With r²SCAN, we obtain for Au3InMg4 (R-3m) a formation energy of -0.5 eV per atom.

Calculations on Ag3FS (R3) with r²SCAN yield a K_0 of 49 GPa.

With r²SCAN, we obtain for LuSn3 (Cmcm) a formation energy of -0.4 eV per atom. Experiment gives LuSn3 (Pm-3m) a formation enthalpy of -156.5 kJ/mol (e.m.f.).

Calculations on Ni4Ta3 (I4/mmm) with r²SCAN yield a shear modulus of 90 GPa and an elastic modulus (E) of 239 GPa.

With GGA-PBEsol, we obtain for the (11-1) surface of Ta5NbC4 (C2/m) a work function of 3.6 eV.

With r²SCAN, we obtain for C3Nb2Ti (P-3m1) a mass per unit volume of 6.85 g/cc, an energy relative to competing phases of 10 meV/atom, a cohesive energy (E_coh) of 7.50 eV per atom and a density of states at the Fermi level of 0.31 per eV per atom.

With HSE06, we obtain for HfSe4Te (P2/m) a theoretical electronic band gap of 1.2 eV.

Calculations on P64RuV15 (C2) with r²SCAN yield a formation energy of -0.4 eV per atom.

With r²SCAN, we obtain for the (211) surface of Y2Cu2In (P4/mbm) a work function of 3.5 eV.

With r²SCAN, we obtain for the (01-18) surface of Y2Zn2Te (R-3m) a work function of 3.9 eV.

With the study of doping limits (r2SCAN, against HSE06's band edges), we obtain for CuPt-ordered AlAs2Ga an n-type Fermi-level pinning position below the conduction band edge of -0.34 eV and a p-type doping limit relative to the valence band maximum of -0.51 eV.

Calculations on Mo3Nb4Ti (Pmmm) with revTPSS yield a mass per unit volume of 8.86 g/cc and a density of states at the Fermi level of 1.01 per eV per atom.